We ran PBEsol on cubic IrMo6Si(201) in Pm-3, #200 and found that its work function is 4.63 eV.
We ran r2SCAN+rVV10 on monoclinic Bi3In4(001) in P21/m, #11 and found that its work function is 4.44 eV.
When tetragonal Sn2Au2MgLu(210) in P-4m2, #115 is calculated with r²SCAN, the work function is 4.03 eV.
When orthorhombic Zn9Pd8(001) in Immm, #71 is calculated with r²SCAN, the work function is 3.35 eV.